Calculated properties

Cs2I3Rb (space group P-3m1) | LDA | G_Hill 10.07 GPa | Young's modulus E in the Hill approximation 25.32 GPa | largest normal-mode wavenumber at the simulation cell's Brillouin-zone center 76.15 cm-1 | mixing enthalpy with respect to Pm-3m CsI and Pm-3m RbI 4.043 meV/atom | Hill-averaged Poisson ratio 0.258 | longitudinal wave speed c_L in a polycrystal 2.529 km/s